Calculated properties

Q: What does optB88-vdW give for CH6N4O4 [P21/c, No. 14] (2 GPa)?
A: The calculated smallest direct gap is 2.246 eV.

Task: estimate the r2SCAN result for Nb2Ni [P4/nmm].
Answer: volume 15.5 Å³/atom

Task: estimate the r2SCAN+D3(BJ) result for Hf3NbS8 [R-3m, No. 166].
Answer: density of states within about 0.4 eV of the Fermi level 0.321 states/eV per atom

Task: estimate the MACE-MPA-0 (machine-learned potential) result for HfMnSb [P4/nmm, No. 129].
Answer: formation energy -0.32 eV/atom